Compound  Symmetry  Method  Bulk modulus K [GPa]  experiment
Bi5InHg2  Cm, #8  r2SCAN+rVV10  38  -
Ti15SbS32  R-3m, #166  r²SCAN  52  -
In3CuZr5  P-62m, #189  r²SCAN  105  -
NiCoSi4  R-3m, #166  PBEsol  184  -
Li2PO2N  Cmc21, #36  r2SCAN+rVV10  98  -
Rb2MoSe4  Pnma  r2SCAN+rVV10  18  -
GaAg9Se6  P213, #198  r2SCAN+rVV10  62  -
Ca3Mg9Al8Si12O48  C2  r²SCAN  172  -
LiAg14In  Amm2  r²SCAN  94  -
CoFe6Si  R3m, #160  r2SCAN+rVV10  188  -
GaPt3  P4/mbm, #127  r²SCAN  235  -
MnFeAl  P4/nmm  r²SCAN  108  -
ordered Mg1.5Hg0.5Ag  P4/mmm, #123  r2SCAN+rVV10  70  -
Sm2Te3 (samarium(III) telluride)  Immm, #71  r2SCAN+rVV10  33  -
6R-calcium disilicide  R-3m, #166  r2SCAN+rVV10  68  -
Al2GeTe  I-42d, #122  r²SCAN  56  -
Rh4HfHo3  P4/mmm, #123  r²SCAN  137  -
Sc5O2  C2/c  r²SCAN  102  -
IrMg2Si  P63/mmc, #194  LDA  123  -
HfS2  P-3m1  r²SCAN  28  bulk modulus = 31.9 GPa
La18Mn8AuSb36  C2  r²SCAN  59  -
Mo3Se4  R-3, #148  r²SCAN  31  -
TiTa3Nb2  Cmmm  r²SCAN  169  -
NaAlI4  Pnma  r2SCAN+rVV10  11  -
Cu3Ru4O12  Im-3  r²SCAN  241  -
BiRbTe2  R-3m, #166  r2SCAN+rVV10  30  -
In8NiY2  P4/mmm, #123  r²SCAN  68  -
Pb4GeTeS4  R-3m, #166  r2SCAN+rVV10  58  -
quaternary Heusler MnFeCoGa  F-43m  r²SCAN  136  -
Y2SbSe  Pmmn, #59  r2SCAN+rVV10  74  -
Ti2Se  Pnnm, #58  r2SCAN+rVV10  142  -
Ti4CdN3  P63/mmc, #194  r²SCAN  190  -